Simulation summary

Within DFT (r2SCAN), a (102)-oriented surface of tetragonal MgBeSe2 (magnesium beryllium selenide) (I-42d) is found to have a surface energy of 0.5 J/m².
Within DFT (r2SCAN), orthorhombic Ag2MgSiTe4 (Pmn2_1) is found to have an energy of formation of -0.3 eV per atom.